Calculations on HfTiC2 in P-6m2 with LDA yield a density of 9.649 g/cm³, a mean distance to the nearest neighbour of 2.161 Å, a lattice constant a of 3.220 Å, a lattice constant c of 4.797 Å and a mean distance from C to its 6 nearest neighbours of 2.184 Å.
Calculations on trigonal AuAg in P3m1, #156 ((2+2) SL) with PBEsol yield a density of 15.06 g/cm³, a mean distance to the nearest neighbour of 2.858 Å, a lattice constant a of 2.863 Å, a lattice constant c of 9.466 Å, a mean distance from Ag to its 12 nearest neighbours of 2.865 Å and a mean distance from Au to its 12 nearest neighbours of 2.885 Å.
Calculations on Mg2ZnCdHg2Te6 in Pmm2 (1 + 1 superlattice) with r2SCAN yield a density of 5.726 g/cm³, a mean distance to the nearest neighbour of 2.778 Å, a lattice constant a of 4.567 Å, a lattice constant b of 4.575 Å, a lattice constant c of 19.34 Å and a mean distance from Cd to its 4 nearest neighbours of 2.833 Å.
With r2SCAN, we obtain for Cs2Sn2IBr4Cl in P4/mmm (1 + 1 superlattice) a density of 4.039 g/cm³, a mean distance to the nearest neighbour of 3.121 Å, a lattice constant a of 5.850 Å, a lattice constant c of 11.84 Å, a mean distance from I to its 2 nearest neighbours of 3.182 Å and a mean distance from Cl to its 2 nearest neighbours of 2.735 Å.
With PBE, we obtain for tetragonal Mo4Nb2WNi in P4/mmm, #123 ((1+1) SL) a density of 10.63 g/cm³, a mean distance to the nearest neighbour of 2.737 Å, a lattice constant a of 4.485 Å, a lattice constant c of 6.305 Å, a mean distance from Ni to its 8 nearest neighbours of 2.749 Å and a mean distance from W to its 8 nearest neighbours of 2.733 Å.
Calculations on PdRuFe4 in Cmmm (1 + 1 superlattice) with PBE yield a density of 9.197 g/cm³, a mean distance to the nearest neighbour of 2.472 Å, a lattice constant a of 2.930 Å, a lattice constant b of 4.285 Å, a lattice constant c of 12.39 Å and a mean distance from Ru to its 14 nearest neighbours of 2.746 Å.
Calculations on monoclinic Pb2Sn2S2SeTe in Pm, #6 ((4+4) SL) with PBEsol yield a density of 6.864 g/cm³, a mean distance to the nearest neighbour of 2.794 Å, a lattice constant a of 4.336 Å, a lattice constant b of 4.212 Å, a lattice constant c of 24.48 Å and a β of the conventional cell of 93.45 °.
Calculations on tetragonal AlGaScN3 in I4mm, #107 with PBEsol yield a density of 5.204 g/cm³, a mean distance to the nearest neighbour of 2.029 Å, a lattice constant a of 3.049 Å, a lattice constant c of 12.61 Å and a mean distance from Ga to its 6 nearest neighbours of 2.140 Å.
With PBEsol, we obtain for monoclinic GaAlIn4N6 in Pc, #7 ((2+2) SL) a density of 6.354 g/cm³, a mean distance to the nearest neighbour of 2.025 Å, a lattice constant a of 8.384 Å, a lattice constant b of 6.789 Å, a lattice constant c of 5.877 Å and a β of the conventional cell of 90.01 °.
Calculations on orthorhombic GaSrSi in Pmma, #51 ((1+1) SL) with r2SCAN yield a density of 4.323 g/cm³, a mean distance to the nearest neighbour of 2.701 Å, a lattice constant a of 4.490 Å, a lattice constant b of 4.344 Å, a lattice constant c of 14.61 Å and a mean distance from Si to its 3 nearest neighbours of 2.457 Å.
Calculations on NbWMo6 in Pmmm (1 + 1 superlattice) with PBE yield a density of 11.03 g/cm³, a mean distance to the nearest neighbour of 2.743 Å, a lattice constant a of 3.175 Å, a lattice constant b of 6.357 Å, a lattice constant c of 6.357 Å and a mean distance from W to its 8 nearest neighbours of 2.755 Å.
With PBEsol, we obtain for SnPbSSe in P3m1 (1 + 1 superlattice) a density of 6.761 g/cm³, a mean distance to the nearest neighbour of 2.859 Å, a lattice constant a of 4.071 Å, a lattice constant c of 7.476 Å, a mean distance from Pb to its 6 nearest neighbours of 3.039 Å and a mean distance from Sn to its 6 nearest neighbours of 2.980 Å.